With r²SCAN, we obtain for Mn4 Sn3 (space group Pnma, orthorhombic) a net magnetic moment of 2.07 μB/atom. With r²SCAN, we obtain for Be1 Ge4 Sb2 Ti3 (space group P4/nmm, tetragonal) a bulk modulus of 111 GPa. Calculations on In1 N2 Nb1 (space group P6_3/mmc, hexagonal) with r²SCAN yield a volume of 11.5 Å³/atom. With HSE, we obtain for Be1 Hg1 Se2 (space group I-42d, tetragonal) a calculated band gap of 1.86 eV. Calculations on Li2CaSiS4 (space group I-42m) with HSE yield a calculated least direct gap of 3.70 eV. With r²SCAN, we obtain for BeSnP2 (space group I-42d) a volume of 19.9 Å³/atom. Calculations on Cd6 Mg11 S12 Se6 Sn1 (space group P1, triclinic) with HSEsol yield a net magnetic moment of 0.00 μB/atom. With r²SCAN, we obtain for Pd3Bi4 (space group C2/m) a net magnetic moment of 0.00 μB/atom. Calculations on Nd2 Ni1 O4 (space group I4/mmm, tetragonal) with r2SCAN+U yield a shear modulus of 83 GPa and a Young's modulus of 214 GPa. Calculations on the Hf3 Lu2(10-1) surface (space group P2_1/m, monoclinic) with r²SCAN yield a surface energy of 1.48 J/m2. Calculations on Gd2MgBe2Si2O10 (space group P21/c) with HSE yield a calculated band gap of 6.66 eV. Calculations on the La2 Lu3 Mo1 Sb2 Y1(031) surface (space group Amm2, orthorhombic) with r²SCAN yield a surface energy of 0.92 J/m2.